We ran HSE06 on the (11-20) surface of InCrO2 in R-3m (9.0 Å film) and found that its EA is 3.59 eV.

When a neutral Ti-on-Nb antisite (site 2 of 3) in Nb2TiC3 in C2/m (36-atom cell) is calculated with r2SCAN, the electronic density of states near the Fermi level (within about 0.4 eV) is 0.321 states/eV per atom.

When Sc$_{2}$AsSe in P6$_{3}$/mmc is calculated with HSE06, the K$_{0}$ is 91 GPa.

We ran SevenNet-l3i5 (machine-learned potential) on KRuO$_{3}$ in R$\bar{3}$m and found that its C$_{44}$ is 13.87 GPa, its Poisson's ratio (Hill) is 0.363, its polycrystalline longitudinal sound velocity is 4.600 km/s, its transverse sound velocity v$_{t}$ of the polycrystalline aggregate is 2.131 km/s and its Debye temperature from elastic wave velocities is 292.2 K.

We ran BEEF-vdW on Ta$_{2}$CoAl$_{3}$ in R$\bar{3}$m and found that its cell volume per atom is 14.8 Å³ per atom.

We ran r2SCAN on La$_{8}$Sb$_{5}$Te in I$\bar{4}$ and found that its lattice parameter a is 9.703 Å and its unit-cell parameter c is 9.732 Å.

We ran HSEsol on Ba$_{3}$Os$_{2}$RuRh$_{3}$P$_{6}$ in F222 and found that its computed energy gap is 0.00 eV.

When the LaIr$_{4}$B$_{4}$(001) surface in P4$_{2}$/n (7.9 Å film) is calculated with PBEsol, the electronic density of states near the Fermi level (within about 0.2 eV) is 0.426 states/eV per atom.